Computed values

1. ZB gallium arsenide, H in an interstitial position, most favourable atomic arrangement for each defect charge: DD-r²SCAN relaxation volume for q = -1, EF at the VBM 3.1 Å^3, relaxation volume ΔV_rel of the -1 charge state, Fermi energy at the conduction band edge -15.0 Å^3, change in formation energy per unit tensile biaxial strain in the (001) plane for charge state -1 with the Fermi level at the valence band maximum -17 meV/%, lowest slope of formation energy vs. tensile strain among defect orientations, uniaxial stress along [110], charge -1, Fermi level at the valence band maximum -12 meV/%, maximum strain derivative of the defect formation energy over orientations, uniaxial tension along [110], charge state -1, Fermi level at the VBM -4 meV/%
2. Σ11 (77-1)/(-5-57)[1-10] asymmetric tilt grain boundary in diamond-cubic Si: DFT-r2SCAN (remark: a lower structure may exist; may depend on the cell's size) largest interstitial site radius, taken to the nearest atomic centre rather than the atom's surface 2.69 angstrom